PBE0@PBE predicts that InGaO3 in I4/mcm (under an applied pressure of 9 GPa) (remark: doubtful: the pseudopotential, basis or grid may have caused an error) has a calculated band gap E_g of 2.5 eV. In the lab, InGaO3 (β-Ga2O3 type, C2/m) at ambient pressure shows a band gap of 3.3 eV (approximate).
WC predicts that Na2S in Fm-3m has a calculated band gap E_g of 2.6 eV.